Simulation summary

PBEsol run on niobium carbide (Nb9C8) [P-31m, #162] finished: E_f = -0.7 eV atom⁻¹